Computed values

1. pair of neutral Fe and Rh atoms in vacuum, lowest electronic state found, relative to the separate atoms: scalar-relativistic LDA (remark: not checked against measurements) V(r = 0.25 Å) 11795.8 eV, V(r = 0.3 Å) 7558.1 eV, V(r = 0.35 Å) 5070.0 eV, V(r = 0.4 Å) 3521.4 eV, V(r = 0.45 Å) 2512.8 eV, V(r = 0.5 Å) 1843.4 eV
2. a free-standing (011) film of 8 cation layers cut from polar orthorhombic (Pca21) Hf0.5Zr0.5O2, polar axis c, Hf and Zr in alternate planes, with 2 × (OH⁻ added on the positive face and H⁺ added on the negative face) per 37 Å² cell: r2SCAN+rVV10 (remark: not checked against measurements) cation layer 1 effective coordination number (layers numbered from the +P face) 5.5, cation layer 2 effective coordination number (layers numbered from the +P face) 6.5, cation layer 3 effective coordination number (layers numbered from the +P face) 6.6, cation layer 4 effective coordination number (layers numbered from the +P face) 6.9, cation layer 5 effective coordination number (layers numbered from the +P face) 7.0, cation layer 6 effective coordination number (layers numbered from the +P face) 6.8